DFT results

## low-density amorphous InGaZnO4 (5.24 g/cm³), O atom (bonded to 3 In and 1 Ga at 1.83 to 2.35 Å), quenched, defect-free, sample ID 7
r2SCAN with semicore states results
remark: such values missed their lab check; a learned potential made the glass
¹⁷O quadrupole coupling C_Q (eQV_zz/h): -2.83 MHz